First-principles data

In₂Al₃P₄As(112̄0) slab (space group R3m), 6.0 Å film by PBEsol => CBM depth below vacuum 4.95 eV
Au₂O₃(0 1 0) slab (space group Fdd2), 9.6 Å film by HSE06@PBE => computed band gap 1.24 eV
PbFBr (space group P4/nmm), (100) surface, 8.3 Å film by PET-MAD-S 1.6 (machine-learned potential) => surface energy per unit area 0.29 J m⁻²
Heusler LiPd₂Ga(1 1 0) slab (space group Fm3̄m), 8.4 Å film by PBEsol => avg. NN distance rNN 2.533 Å, vertical distance between the film's topmost and bottommost nuclei 7.249 Å, separation of the closest pair of atoms 2.469 Å
Cu₂InGaSe₄ (space group I4̄), Cd_Ga, 1 in 4 by PBE => substitutional energy 0.45 eV
SnGeSe₂, atomically thin sheet by rev-vdW-DF2 => CBM depth below vacuum 4.12 eV
NaCl-type SnSe by PBE => a 6.056 Å; vs experiment: a = 6.02 Å (halite, 298 K)
Li₄Zn₄AsP₃ (space group P4̄3m) by PBE+D3(BJ) (remark: doubtful: it includes the strain energy of another functional's geometry) => formation energy referenced to the F4̄3m phases of LiZnP and LiZnAs 3.491 meV per atom
VF₂ (space group P4₂/mnm) by PBEsol => a 4.726 Å, cell parameter along the c axis 3.238 Å, density 4.084 g/cm^3, avg. NN distance rNN 2.051 Å, separation of the closest pair of atoms 2.051 Å; vs experiment: a = 4.8, c = 3.24 Å (rutile, X-ray diffraction), density 3.96 g/cm³ (293 K)
Y₂CH₂ (space group P3̄m1), B_C, 1 in 6 by r2SCAN => DOS near EF (about ±0.4 eV) 0.269 states/eV per atom
CaHfPt2 (space group Amm2), (010) surface, 10.1 Å film by LDA => surface energy per unit area 1.50 J m⁻²
Au₂AgSn (space group P6̄m2) by PBE => DOS near EF (about ±0.2 eV) 0.443 states/eV per atom, mean Fermi speed 8.642 10⁵ m/s